RPBE on rescaled r2SCAN geometries run on TiTaN2 in I41/amd, neutral Ta vacancy, reconstructed, with one Ti atom moved from its own site to a site of Ta, removed Ta referred to the pure element (remark: not checked against measurements; the real crystal is probably full of vacancies, unlike this ideal one) finished: defect formation energy = -0.42 eV